First-principles data

formula  case  functional  remark  result
diffusion of phosphorus along the Σ5 (210)[001] symmetrical tilt grain boundary in body-centered cubic molybdenum  -  RPBE  the same calculation in r2SCAN missed its lab check; may depend on the cell's width  segregation energy from the energetically most favorable site in bulk molybdenum (negative if exothermic) -2.33 eV
monoclinic hafnium(IV) oxide  complex of Si replacing Hf and Si replacing Hf, spin state with total moment 1 μB for defect charge -1 and 0 μB for defect charge -2  DD-r2SCAN  one charge is never the lowest (negative U); the host also self-traps holes; such values missed their lab check  vertical luminescence energy for valence-band hole capture, initial defect charge -2 4.04 eV